Calculated properties

| crystal | symmetry | functional | remark | result |
|---|---|---|---|---|
| ordered MgSn0.5Ge0.5N2 | Pmn2_1 | GW (G0W0@r2SCAN) | - | calculated energy band gap 3.09 eV |
| BiCu3O6 | Cmmm | r2SCAN meta-GGA | metallic, and in good metals electrons carry most of the heat | K/G 2.70; longitudinal sound velocity vL 5.78 km s⁻¹; transverse sound velocity 2.88 km s⁻¹; average elastic wave velocity vm 3.23 km s⁻¹; θ_Debye 430 K; minimum lattice thermal conductivity κ_min 1.3 W/m-K |
| BiNa2S4Sc | P2/m | r2SCAN shifted to the HSE06 gap | - | refractive index at 589 nm for light polarized nearly perpendicular to the ab plane 2.52; refractive index along the b axis at 589 nm 2.82; 589 nm refractive index along an indicatrix axis inclined at 4° to a 2.91 |
| MnUO4 (manganese uranate) | Imma | HSE06 hybrid DFT | - | calculated lowest direct bandgap 2.01 eV; calculated energy gap including spin-orbit interaction 1.79 eV |
| CeInRa3S6 | R-3c | r2SCAN+rVV10 | - | magnetic moment 0.00 Bohr magnetons per atom |
| Nb2O7PbRb2 | Imm2 | r2SCAN shifted to the HSE06 gap | - | absorption threshold for vertical transitions at α = 1 μm⁻¹ 4.49 eV; calculated excess of the optical onset over the energy gap 0.64 eV; absorption threshold for vertical transitions at α = 10 μm⁻¹ 5.06 eV; direct absorption coefficient at 589 nm 0.00 per μm; maximum theoretical PV efficiency for a 0.5-micrometer-thick absorber (direct absorption only) 0.0 % |
| AgNp3O12Tl2 | R-3m | r2SCAN meta-GGA | - | conduction-band effective mass 42.00 m₀ |
| Mn2NPt | Pmmn | r2SCAN meta-GGA | - | volume 12.1 Å^3/atom |
| BaO6SbSrY | P222 | r2SCAN + SOC | - | magnitude of the valence-band spin splitting 0.00 meV; magnitude of the conduction-band spin splitting 0.00 meV |
| Br2ILi3 | Imm2 | r2SCAN+rVV10 | - | electron density-of-states effective mass 0.39 m₀; effective density of states in the conduction band at 300 K 6.2e+18 per cm³; energy separation between the two lowest conduction bands 1.23 eV; mh 1.2 m₀; density-of-states mass md* for holes 3.1 m₀; effective density of states for holes at T = 300 K 1.4e+20 per cm³ |
| C2PSnZr4 | P-6m2 | r2SCAN meta-GGA | - | NN Zr–C separation 2.32 angstrom; NN Zr–P separation 2.66 angstrom; NN Zr–Sn separation 3.11 angstrom |
| AlV14W | Cmmm | r2SCAN meta-GGA | - | formation energy per atom -0.06 eV per atom |